| Compound | Space group | Method | net magnetization [μB/atom] |
|---|---|---|---|
| HfSc2N2 | R-3m | DFT (PBEsol) | 0.00 |
| C-type GaP3O9 | - | DFT (r2SCAN) | 0.00 |